Simulation summary

Compound; Symmetry; Case; Method; Remark; Surface energy per unit area [J/m²]
Co5Pd2; C2/m; (100) surface, 8.4 Å film; PBEsol+SOC; doubtful: it includes the strain energy of another functional's geometry; 2.4
Au1 Cu1 Si2 Y1(100); I-4m2; 10.1 Å film; PBEsol; -; 1.6
Co1 P1 Te1(110); P21/c; 12.2 Å film; OFR2; doubtful: it includes the strain energy of another functional's geometry; 1.3
MgLaCu; P-62m; (10-10) surface, 19.8 Å film; r2SCAN+SOC; doubtful: it includes the strain energy of another functional's geometry; 1.1
Al3 As3 In1 Sb1(11-20); R3m; 10.4 Å film; SCAN+rVV10; doubtful: it includes the strain energy of another functional's geometry; 0.7
CsRb4F5; C2/m; (100) surface, 11.6 Å film; r2SCAN; -; 0.5
LaIrGe; P63/mmc; (11-20) surface, 6.4 Å film; HSE06; doubtful: it includes the strain energy of another functional's geometry; 1.4
Bi1 Os1 Se1(010); P21/c; 16.0 Å film; WC; doubtful: it includes the strain energy of another functional's geometry; 1.1